The (10-11) surface of Pt3Ag2 (R-3m) (9.6 Å film) was studied in r²SCAN, where its surface energy σ equals 1.64 J/m².

Mg2Au (C2/m) was studied in PBEsol, where its theoretical E_gap equals 0.00 eV.

A neutral Ar interstitial in MoF5 (C2/c) (36-atom cell) was studied in r2SCAN+rVV10, where its total spin moment m_s of the cell equals 6 Bohr magnetons.

tetragonal SrReSi (P4/nmm, No. 129) was studied in HISS, where its N(E) within ~0.4 eV of E_F equals 0.577 states/eV per atom.

Within HSE06, tetragonal TaMo(110) surface (I4/mmm, No. 139) (11.2 Å film) is found to have a theoretical E_gap of 0.00 eV.

monoclinic Hf2TiSe4Te2 (Cm, No. 8) was studied in r2SCAN+rVV10, where its N(E) within ~0.2 eV of E_F equals 0.202 states/eV per atom.

hexagonal HfAgZn(11-20) surface (P-6m2, No. 187) (9.0 Å film) was studied in r²SCAN, where its vacuum work function equals 4.51 eV.

The (10-10) surface of SnTe2 (P-3m1) (11.1 Å film) was studied in HSE06, where its theoretical E_gap equals 0.00 eV.

Within r2SCAN+D4, monoclinic Ba2SiO4(010) surface (P2_1/m, No. 11) (5.7 Å film) is found to have a surface energy σ of 0.67 J/m².

orthorhombic Co4PdNi(110) surface (Amm2, No. 38) (4.3 Å film) was studied in PBEsol+DMFT, where its largest local d moment surviving at long times in the paramagnet equals 1.586 Bohr magnetons, its highest instantaneous on-site magnetic moment of the d electrons equals 1.872 Bohr magnetons and its QP mass enhancement equals 3.589.

Cd substituting for Al in Y3AlC3 (Pmma) (1 in 4) was studied in r2SCAN+SOC, where its N(E) within ~0.4 eV of E_F equals 0.293 states/eV per atom.

Pt8Cu (I4/mmm) was studied in r²SCAN, where its heat of formation equals -0.06 eV atom⁻¹.

Within PBEsol, a neutral H interstitial in CsC2O2 (C2/m) (40-atom cell, from the pure elements) is found to have an energy of formation of 1.50 eV.

A neutral Te vacancy (3-fold site) in beta-TeI (C2/m) (24-atom cell, I-rich) was studied in HSE06+D3(BJ) (remark: doubtful: it includes the strain energy of another functional's geometry), where its energy of formation equals -0.02 eV.

Within r2SCAN+SOC, orthorhombic CaAu2Zn5(010) surface (Immm, No. 71) (11.1 Å film) (remark: doubtful: it includes the strain energy of another functional's geometry) is found to have a surface energy σ of 1.00 J/m².

Within HSEsol, orthorhombic Hg2ZnS3(010) surface (Cmc2_1, No. 36) (3.5 Å film) is found to have an ionization potential of 6.16 eV.